First-principles data

Formula  Symmetry  Case  Theory  Calculated band gap [eV]
Sr4SiGeO8  F222  +0.75% shear strain between [100] and [001]  B3LYP  5.54
SrPdAgGe2 (strontium palladium silver germanide)  F222  -  hybrid DFT (HSE06)  0.00